DFT results

- Ba3 P4 Ru2 (C2/c, monoclinic): r²SCAN formation energy -1.1 eV/atom
- W3Ru3Cd (Cm): r²SCAN formation energy 0.1 eV/atom